Calculated properties

BiScS3 (space group R3c, #161) by phonons at Γ and the response to a field (r2SCAN+rVV10) => AMSET input static dielectric constant ε_0 37.1, effective polar-mode energy E_po 32 meV
La2Rh6B(111) surface (space group Fm-3m, #225) by DFT-r2SCAN => work function 3.65 eV
Sc5Si3(0001) surface (space group P63/mcm, #193) by DFT-r2SCAN => work function 2.65 eV
SrW4O12 (space group Im-3m, #229) by DFT-r2SCAN (remark: without scattering by electrons; metallic, and in good metals electrons carry most of the heat; the lattice part leaves out scattering by electrons, so may be too high) => lattice contribution to the thermal conductivity along a at room temperature (Boltzmann transport, r2SCAN functional) 18.95 W/mK, lattice thermal conductivity along the b axis at room temperature (BTE, r2SCAN) 18.95 W/mK, c-axis κ_lat at room temperature from first-principles Boltzmann transport (r²SCAN) 18.95 W/mK, isotropic average of the lattice thermal conductivity tensor at room temperature without isotopic disorder (phonon Boltzmann equation, r2SCAN meta-GGA) 19.04 W/mK, LTC in the direction of easiest heat flow at room temperature from the phonon Boltzmann equation at the r2SCAN level 18.95 W/mK
IrVO5 (space group Pnma, #62) by r2SCAN+U (remark: the magnetic order is undecided) => maximum local magnetic moment 0.21 μB, magnetic polarization J 0.00 T, abs(P(E_F)) 0.00 %, energy of the lowest non-ferromagnetic order relative to the ferromagnetic state -3 meV per magnetic atom
Zr4SiN2 (space group Cmcm) by DFT-r2SCAN => total magnetic moment per atom 0.00 μ_B/atom
SrCd2In (space group Amm2, #38) by DFT-r2SCAN => atomic volume 27.1 Å³ per atom
SrGeTeO6 (space group P312, #149), gap: HSE06 by PBEsol with the gap of HSE06, with independent particles => max. principal optical refractive index extrapolated to zero photon energy 1.86, effective single-oscillator energy 10.6 eV
Ca3Al2N4 (space group C2/c) by G0W0 with the Bethe-Salpeter equation (from r2SCAN) => calculated optical bandgap at the G0W0/BSE level 4.12 eV, G0W0-BSE energy of the first direct exciton 4.12 eV, calculated E_b of the optical-gap exciton 0.30 eV
PaZnGa(11-20) surface (space group P63/mmc, #194) by DFT-r2SCAN => γ_surf 1.45 J/m²
delafossite LaCuO2 (space group R-3m) by DFT-HSE06 => HSE06 BTE lattice thermal conductivity κ_L in the best-conducting direction at room temperature 24.25 W/mK
CrTaO4 (space group I41md, #109) by DFT-r2SCAN => total magnetic moment per atom 0.00 μ_B/atom
Pt3GaB(02-21) surface (space group R32, #155) by DFT-r2SCAN => γ_surf 1.32 J/m²
KCuSe(11-24) surface (space group P63/mmc, #194) by r2SCAN+rVV10 => γ_surf 0.48 J/m²
K2MnTe2 (space group Ibam, #72) by DFT-r2SCAN => maximum local magnetic moment 4.30 μB, magnetic polarization J 0.00 T, energy of the lowest non-ferromagnetic order relative to the ferromagnetic state -123 meV per magnetic atom
Y3Bi2Se (space group C2/m, #12) by r2SCAN+rVV10 => formation energy -1.42 eV per atom